Computed values

Q: What does r2SCAN+rVV10 give for NH2 adsorbed on (2×2)-reconstructed GaAs(100) ending in As-S pairs (intact molecule, surface coverage 0.78 nm^-2) (remark: a bond of the surface opens)?
A: The length of the shortest adsorbate-to-surface N-As bond is 1.85 Å and the largest change in N–H bond distance upon adsorption is -0.014 Å.

Task: estimate the r2SCAN+rVV10//rev-vdW-DF2 result for the reaction Ti(N(CH3)2)3(Cp)* + H* → Ti(N(CH3)2)2(Cp)* + HN(CH3)2* on N/Ti-terminated TiN(100) (remark: the same calculation in rev-vdW-DF2 missed its lab check).
Answer: E_act vs. separately adsorbed reactants 1.80 eV

Task: estimate the harmonic transition-state theory on optB88-vdW//rev-vdW-DF2 result for the reaction SiCl3I* → SiCl2I* + Cl* on Si-terminated Mo5Si3(110) (remark: the same calculation in rev-vdW-DF2 missed its lab check on barriers; DFT didn't follow the whole path).
Answer: log10(k1/s⁻¹), forward step, T = 200 °C 11.0, log10(k1/s⁻¹), forward step, T = 300 °C 11.3, log10(k1/s⁻¹), forward step, T = 400 °C 11.5, log10 of the site-normalized backward rate constant in s⁻¹ at unit coverages, 300 °C -1.3 and log10 of the reaction probability per incident gas molecule at 300 °C -0.2

Q: What does DFT-r2SCAN give for diffusion of interstitial silver in tetragonal TaTiN2 in I41/amd (atomically ordered alloy) (remark: not checked against measurements)?
A: The diffusion barrier along [100] is 0.92 eV, the migration barrier in all three dimensions is 0.98 eV, the highest saddle-point energy along the Ag diffusion path relative to bulk Ag is 11.92 eV, the relative energy of the true interstitial configuration, referenced to the most stable configuration with the atom on a host site is 0.13 eV and the migration barrier for purely interstitial diffusion, without occupying a host lattice site is 0.78 eV.

Task: estimate the ωB97M-V//ωB97X-D3(BJ) result for the gas-phase ion-pair formation e⁻ + Ge(NH2)(dmamp) → Ge(NH2)⁻ + dmamp⁺ (rearranged) + e⁻ (dmamp: 1-dimethylamino-2-methyl-2-propoxo) (remark: not checked against measurements).
Answer: thermodynamic energy threshold E_thr at 0 K 8.62 eV

Q: What does transition-state theory on RPBE with r2SCAN+rVV10's prefactor give for a single Ta adatom at an A step (with a square microfacet) of Re(0001) (remark: the same calculation in r2SCAN+rVV10 missed its lab check on barriers)?
A: The k_terrace per path for hopping (T = 25 °C) is 7.5e+06 s⁻¹, the k_terrace per path for hopping (T = 100 °C) is 9.2e+07 s⁻¹, the k_terrace per path for hopping (T = 250 °C) is 1.6e+09 s⁻¹ and the k_terrace per path for hopping (T = 400 °C) is 7.9e+09 s⁻¹.

Task: estimate the PBEsol on HSE06 geometries result for substitutional boron on the silicon site paired with antisite carbon on the silicon sublattice in 4H-carborundum (4H polytype, charge 0, spin 1/2, on the quasi-cubic site of Si and the quasi-cubic site of Si, about C1 symmetry, nucleus: Si with 4 C at 1.86 to 1.92 Å, 1.92 Å from the atom with the most spin) (remark: the isotropic part lacks core polarization).
Answer: isotropic HFCC of ²⁹Si 22.3 MHz and silicon-29 dipolar hyperfine coupling constant (A∥ − A_iso)/2 0.98 MHz

Task: estimate the DFT-r2SCAN result for the H_i-N_i defect pair in cubic Ir (iridium) in Fm-3m (108-site supercell, H–N distance 2.08 Å, 2 shared host neighbors, H coordinated by 4 Ir and N by 4 Ir).
Answer: relaxation volume difference ΔΩ_rel (pair minus sum of isolated defects) 0.9 Å3, maximum displacement d_max of the host atoms 0.26 Å, partial charge on hydrogen from Bader analysis -0.12 e, shortest H-Ir interatomic distance 1.72 Å, partial charge on nitrogen from Bader analysis -0.85 e and shortest N-Ir interatomic distance 1.90 Å